{"compound": "Ag2AsCsPRb3", "space_group": "No. 6", "method": "HSE06", "average nearest-neighbor distance around Cs (CN = 15) [Å]": 3.906, "average nearest-neighbor distance around Rb (CN = 15) [Å]": 3.904}